{"formula": "CuS", "sg": "P63mc", "xc": "HSE", "density of electronic states g(E) within roughly 0.2 eV on either side of the Fermi level [states/eV per atom]": 0.588, "average band velocity magnitude at EF [10⁵ m/s]": 5.455}
{"formula": "Ga3B2Sb5", "sg": "I-4m2", "xc": "GGA-PBEsol", "volume per atom [Å3/atom]": 23.9}